Calculated properties

vitreous TiO2, reaction Ti-O + HF → Ti-F + H-O of one molecule with one Ti-O bond, at one 1.78 Å bond picked for a low transition state, with the attacked Ti bonded to 5 O, and the leaving O to 2 Ti at an angle of 131° to the bond by rev-vdW-DF2 on r2SCAN+rVV10 geometries (remark: barely checked against measurements; a learned potential made the glass; other bonds change too; probably about 0.2 eV too low, to judge by coupled cluster on molecules; the search is unsure in glasses with a metal; includes the molecule's move from another atom, where it may react more easily; the attacked bond doesn't fully break) => energy barrier relative to the most stable pre-reaction complex at the bond 0.13 eV
a-SiO2 with a surface OH coverage of 4.1 per nm², reaction O-[C4H12NSi]* + Ti(NMe2)4 → O-Ti(NMe2)3* + [C4H12NSi]NMe2 (Ti(NMe2)4 = tetrakis(dimethylamido)titanium) at a full inhibitor layer of bis(dimethylamino)dimethylsilane (bound by SiMe2(NMe2)2 + H* → SiC4H12N* + C2H7N; 2.1 per nm²), 1.45 nm² cell by rev-vdW-DF2//r2SCAN+rVV10 (remark: not checked against measurements; an unconfirmed saddle; one patch of a glass that a learned potential made; the slab has a lower form) => apparent barrier (transition state vs. separated reactants) 1.67 eV, transition-state energy relative to the adsorbed state 2.30 eV
perovskite BaTiO3 with 5 Ba replaced by Ca in a supercell of 8 formula units, one quasi-random cell, stress-free, space group Pmm2, pseudocubic axes a ≤ b ≤ c, single domain at 0 K and fixed strain by DFT-LDA (remark: the same calculation in r2SCAN+rVV10 missed its lab check; the perovskite cell's tilts and polarity may come from its cation order; the cell is polar, so this may be a frozen ferroelectric's response) => average static permittivity ⟨ε_s⟩ 117, total (electronic + ionic) dielectric constant along a 172, static dielectric constant along b 142, static relative permittivity along the c axis 35.9
a Si vacancy near the interface of pseudomorphic Si0.75Ge0.25 on Si(001), 2.1 Å into the Si0.75Ge0.25 from interface 1, at a site bonded to 4 Si by HISS (remark: one site in one model; the same calculation in HSE06 missed its lab check) => (-1/-2) charge transition level above the VBM of Si0.75Ge0.25 0.95 eV
Au(111)/Cu(111) interface between fcc Au and fcc Cu, listed from the bottom up, matched at 3:4 surface cells, strained by up to 0.1%, each crystal's close-packed rows turned from the last one's by 30° by r2SCAN meta-GGA (remark: this method missed its lab check; an idealized interface) => W_ad of the Au/Cu interface with Au below 2.23 J m-2
formation of MoF4* and NH* from Mo(NH)F4* on the Mo/N-terminated (001) facet of β-phase Mo2N by rev-vdW-DF2 (remark: this method puts whole depositions too far uphill) => ΔE of reaction with adsorbates at infinite separation -0.11 eV
amorphous phase of In-Ga-Zn-O with 1:3:6 cation stoichiometry, O atom (bonded to 1 In, 1 Ga and 2 Zn; 2.91 Å from the defect) at an O vacancy holding one H (charge +1; as H on metal; the missing O was bonded to 1 Ga and 2 Zn; nearest metals Ga at 1.8 Å, Zn at 1.9 Å, Zn at 2.3 Å, Zn at 2.6 Å and Ga at 3.3 Å) by HSE06 on r2SCAN geometries (remark: such values missed their lab check; a learned potential made the glass; the sign means little, as η is near 1) => ¹⁷O C_Q -2.20 MHz
amorphous-phase InGaZnO4, In atom (neighbours O at 2.01, 2.03, 2.12 and 2.12 Å; nearest metal In at 3.02 Å; 2.21 Å from the defect) at an O vacancy (charge +1; the missing O was bonded to 2 In and 1 Ga; nearest metals In at 2.1 Å, In at 2.2 Å, Ga at 3.0 Å, In at 3.2 Å and Ga at 3.5 Å) by LAK on r2SCAN geometries (remark: not checked against measurements; a learned potential made the glass; it may ionize in a larger cell; the isotropic part lacks core polarization; this form is never the stable one in HSE06) => A_iso(¹¹⁵In) 381 MHz, smallest-magnitude principal value of the ¹¹⁵In hyperfine tensor 360 MHz, ¹¹⁵In A-tensor principal value (middle by absolute value) 363 MHz, principal value of A(¹¹⁵In) with the largest magnitude 422 MHz
amorphous HfO2 with 6.7 OH per nm², reaction C3H9Si* + H2O → C3H10OSi + H* at a full inhibitor layer of hexamethyldisilazane (bound by SiMe3(NHSiMe3) + H* → SiC3H9* + SiC3H11N; 2.5 per nm²), 1.19 nm² cell, gas at 10 Pa by transition-state theory on optB88-vdW//r2SCAN+rVV10 (remark: r2SCAN+rVV10 missed its lab check on layers' densities and losses; one patch of a glass that a learned potential made; with estimated vibrations) => decadic logarithm of the rate coefficient in s⁻¹ for reaction out of the adsorbed state at 250 °C -7.5
bulk YF3 (Pnma), etch reaction YF3(s) + 3 CH3OH(g) → Y(OCH3)3(g) + 3 HF(g) by HSE06-D3(BJ)//r2SCAN+rVV10 (remark: only r2SCAN+rVV10 has a lab check's verdict) => net reaction energy per atom removed 6.16 eV
decomposition of adsorbed Ti(NH2)I3 to adsorbed TiI3 and adsorbed NH2 on N/Ti-terminated TiN(100) by harmonic transition-state theory on RPBE//rev-vdW-DF2 => log10(k_1/s⁻¹), forward step, T = 200 °C -2.6, log10(k_1/s⁻¹), forward step, T = 300 °C 0.3, log10(k_1/s⁻¹), forward step, T = 400 °C 2.2, log10 k_b (s⁻¹ per site, unit coverages) at 300 °C 9.4
C54-TiSi2(001)/C54-TiSi2(001) interface containing O at an areal density of 28.8 × 10¹⁴ atoms/cm², listed from the bottom up, close-packed rows parallel, with a the shortest axis and c the longest by LDA + Landauer transport (remark: the same calculation in r2SCAN missed its lab check on sharp joins of pure metals; an idealized interface; tunneling, so only an order of magnitude; its magnetic state is unsure; a lower structure may exist) => resistance-area product 690 fΩ m², mean reflection coefficient for electrons 99.7 %, Landauer conductance per unit area 0.001446 ×10¹⁵ S/m²